First-principles data

formula & symmetry & method & result \\
\hline
Ba2Ga2Ge2P & C2/m & r²SCAN & field gradient Vzz (P) 8.22 ×10²¹ V/m²; field gradient's asymmetry (P) 0.42 \\
RbSb$_2$ & C2/m & r²SCAN+rVV10 & nearest neighbours (Sb–Sb) 2.83 Å; nearest neighbours (Rb–Sb) 3.78 Å \\
Ag$_7$Au$_3$Zn & P3m1 & r²SCAN & reflectance (450 nm) 70 %; reflectance (550 nm) 84 %; reflectance (633 nm) 87 %; reflectance (650 nm) 88 % \\
RbHg₂UCl₆ & P3̄m1 & r²SCAN+rVV10 & volume 34.5 Å³ per atom \\
Li$_4$SeO$_5$ & C2/c & r²SCAN & distance to the next valence band 0.05 eV \\
Cm(SO$_4$)Cl & P2$_1$/c & r²SCAN & field gradient Vzz (S) -1.46 ×10²¹ V/m²; field gradient's asymmetry (S) 0.98; quadrupole coupling size (S) 2.44 MHz; highest NQR line (S) 1.40 MHz; field gradient Vzz (Cl) -4.41 ×10²¹ V/m²; field gradient's asymmetry (Cl) 0.46 \\
NiZn2Al & Pmmn & r²SCAN & volume 12.8 Å³ per atom \\
TiCuAl$_2$ & P4/mmm & r²SCAN & interband ε2 (3 eV) 11; interband ε2 (5 eV) 14 \\